DFT results

* trigonal MgIrTlH6 (magnesium iridium thallium hydride) (space group P312): DFT (r2SCAN) mean net atomic charge of Mg from Bader analysis 1.68 e, mean net atomic charge of Ir from Bader analysis -0.03 e, mean net atomic charge of Tl from Bader analysis 0.67 e, mean net atomic charge of H from Bader analysis -0.39 e